Simulation summary

According to r2SCAN meta-GGA, LaYO3 (P-6m2) has an ε_s of 14. Experiment gives LaYO3 (Pnma) a static permittivity of 29 (film, La2O3 and Y2O3 combined 1:1).

According to HSE06 hybrid DFT, Sc2S3 (R-3) (at 1.5 GPa) has a calculated bandgap of 2.4 eV. In the lab, Sc2S3 (Fddd) at ambient pressure shows a band gap of 2.8 eV.

At the Stillinger-Weber (force field) level, Zn6Te5Se (Cm) shows a Hill shear modulus of 23.84 GPa, a VRH Young's modulus of 63.19 GPa, a Γ-point frequency of the computational cell's topmost phonon branch of 302.1 cm-1, a Poisson's ratio (Hill) of 0.325, an isotropic aggregate V_P of 4.052 km s⁻¹ and an isotropic aggregate V_S of 2.061 km s⁻¹.

According to HSE06 hybrid DFT, Rb4Se3S (P3m1) has an enthalpy of formation of -1.0 eV per atom.